DFT results

GaN/Si3N4 heterostructure formed on the polar surfaces of GaN, N vacancy (charge +3; 6.0 Å into the GaN from the interface at the N face (000-1) of GaN; nearest its centre are Ga at 2.4 Å, Ga at 2.4 Å and Ga at 2.4 Å) in a stack by PBEsol on HSE06 geometries (remark: atoms' shifts narrowly missed their lab check; one small model of the interface) => mean defect-induced chemical shift of the gallium 2p binding energy (initial state, 4 atoms at 2.4 Å from the defect centre) 1.94 eV, mean defect-induced chemical shift of the nitrogen 1s binding energy (initial state, 2 atoms at 3.1 Å from the defect centre) 1.35 eV, defect-induced Ga 2p core-level binding-energy shift without final-state effects, for an individual atom 3.2 Å from the defect centre 1.16 eV, defect-induced N 1s core-level binding energy shift (initial-state approximation, mean of 6 atoms at 3.2 Å from the defect centre, lower-valued of 2 groups there) 1.29 eV, defect-induced ΔE_B(N 1s) (initial state, averaged over 4 atoms 3.2 Å from the defect center, higher of 2 distinct values there) 1.33 eV